We ran DFT (LDA) on the (101) surface of tetragonal VWPd4 (space group P4/mmm, tetragonal) (10.6 Å film) and found that its density of states N(E) averaged over approximately E_F ± 0.2 eV is 0.977 states/eV per atom, its spin polarization near E_F is 0.70 % and its maximum local spin moment is 0.760 μB.

We ran DFT-HSE06 on the (001) surface of tetragonal Mn2Pd3 (space group I4/mmm, tetragonal) (15.5 Å film) (remark: not the ground state) and found that its density of states N(E) averaged over approximately E_F ± 0.2 eV is 0.282 states/eV per atom, its spin polarization near E_F is -20.09 % and its maximum local spin moment is 4.419 μB.

We ran DFT-r2SCAN on the (100) surface of tetragonal Ti5In2Sb (space group I4/mmm, tetragonal) (10.4 Å film) and found that its density of states N(E) averaged over approximately E_F ± 0.2 eV is 0.912 states/eV per atom.

When the (010) surface of monoclinic Ca2PdAu (space group P21/m, monoclinic) (6.7 Å film) is calculated with DFT-r2SCAN, the density of states N(E) averaged over approximately E_F ± 0.2 eV is 0.552 states/eV per atom.

When tetragonal V5GaAl2 (space group I4/mmm, tetragonal) is calculated with DFT-r2SCAN, the density of states N(E) averaged over approximately E_F ± 0.2 eV is 0.767 states/eV per atom.

When the (10-10) surface of Ti3Nb3GeSi2 (space group P-62m) (17.7 Å film) is calculated with DFT-HSE06, the density of states N(E) averaged over approximately E_F ± 0.2 eV is 0.383 states/eV per atom.

We ran DFT-r2SCAN on the (11-20) surface of rhombohedral Zr6Ti12O (space group R-3m, rhombohedral) (9.0 Å film) and found that its density of states N(E) averaged over approximately E_F ± 0.2 eV is 1.045 states/eV per atom.

When the (100) surface of Ta8Pd (space group I4/mmm) (14.4 Å film) is calculated with DFT-r2SCAN, the density of states N(E) averaged over approximately E_F ± 0.2 eV is 0.927 states/eV per atom.

When tetragonal CoCu3Al (space group I4mm, tetragonal) is calculated with DFT-PBEsol, the density of states N(E) averaged over approximately E_F ± 0.2 eV is 0.728 states/eV per atom, the spin polarization near E_F is -55.74 % and the maximum local spin moment is 1.638 μB.

We ran DFT-HSE06 on the (100) surface of tetragonal Ta4Rh5 (space group I4/mmm, tetragonal) (16.8 Å film) and found that its density of states N(E) averaged over approximately E_F ± 0.2 eV is 0.576 states/eV per atom.

When the (001) surface of MnFe4 (space group Fmmm) (9.9 Å film) is calculated with DFT-HSE06, the density of states N(E) averaged over approximately E_F ± 0.2 eV is 0.546 states/eV per atom, the spin polarization near E_F is -62.33 % and the maximum local spin moment is 3.493 μB.

When a (001) thin film of HfAg (about 13 Å thick) is calculated with DFT (LDA), the density of states N(E) averaged over approximately E_F ± 0.2 eV is 0.925 states/eV per atom.

We ran DFT-PBEsol on hexagonal Au3Cu (space group P63/mmc, hexagonal) and found that its density of states N(E) averaged over approximately E_F ± 0.2 eV is 0.301 states/eV per atom.

When the (110) surface of Nb2Sn3 (space group Cmce) (11.2 Å film) is calculated with HSE03, the density of states N(E) averaged over approximately E_F ± 0.2 eV is 0.434 states/eV per atom.

When the (100) surface of V2WCr3 (space group Cmmm) (4.1 Å film) is calculated with DFT-HSE06, the density of states N(E) averaged over approximately E_F ± 0.2 eV is 0.827 states/eV per atom.

When Ti6Ni2N (space group C2/m) is calculated with DFT-PBEsol, the density of states N(E) averaged over approximately E_F ± 0.2 eV is 0.857 states/eV per atom, the Hill-averaged shear modulus G_H is 60.17 GPa, the VRH Young's modulus is 160.2 GPa, the isotropic Poisson ratio (VRH) is 0.331, the v_L (polycrystal) is 6.500 km s⁻¹ and the transverse elastic wave velocity in the polycrystal is 3.266 km s⁻¹.

When a (100) thin film of Sc4FeCo3 (about 9 Å thick ({110} on the underlying cubic axes), with Ru for the outermost Co) is calculated with DFT-r2SCAN, the density of states N(E) averaged over approximately E_F ± 0.2 eV is 0.571 states/eV per atom, the spin polarization near E_F is -16.63 % and the maximum local spin moment is 2.464 μB.

We ran DFT-PBEsol on Sc2ZnAl2 (space group P4/mbm) (remark: doubtful) and found that its density of states N(E) averaged over approximately E_F ± 0.2 eV is 0.400 states/eV per atom.

We ran DFT-HSE06 on the (101) surface of tetragonal VMo4GeSi2 (space group I4/mcm, tetragonal) (8.6 Å film) and found that its density of states N(E) averaged over approximately E_F ± 0.2 eV is 0.483 states/eV per atom.

When Ta2Si (space group I4/mcm) is calculated with r2SCAN+SOC, the density of states N(E) averaged over approximately E_F ± 0.2 eV is 0.403 states/eV per atom.

We ran DFT-PBEsol on tetragonal CoGa2 (space group I4/mmm, tetragonal) and found that its density of states N(E) averaged over approximately E_F ± 0.2 eV is 0.552 states/eV per atom, its Hill-averaged shear modulus G_H is 62.14 GPa, its VRH Young's modulus is 161.0 GPa, its stiffness matrix element C11 is 223.3 GPa, its stiffness matrix element C12 is 60.05 GPa and its stiffness matrix element C13 is 101.6 GPa.

When tetragonal Au2Cu2SnSb (space group I4mm, tetragonal) is calculated with DFT-PBEsol, the density of states N(E) averaged over approximately E_F ± 0.2 eV is 0.311 states/eV per atom, the Hill-averaged shear modulus G_H is 30.63 GPa, the VRH Young's modulus is 84.05 GPa, the stiffness matrix element C11 is 148.3 GPa, the stiffness matrix element C12 is 69.24 GPa and the stiffness matrix element C13 is 99.25 GPa.

When MnFeHfSi2 (space group I-4m2) is calculated with DFT-PBEsol, the density of states N(E) averaged over approximately E_F ± 0.2 eV is 0.601 states/eV per atom, the spin polarization near E_F is -33.94 %, the Hill-averaged shear modulus G_H is 85.63 GPa, the VRH Young's modulus is 223.4 GPa, the stiffness matrix element C11 is 280.9 GPa and the stiffness matrix element C12 is 155.4 GPa.

We ran DFT-PBEsol on monoclinic Al2B2N3As (space group Cm, monoclinic) and found that its density of states N(E) averaged over approximately E_F ± 0.2 eV is 0.132 states/eV per atom.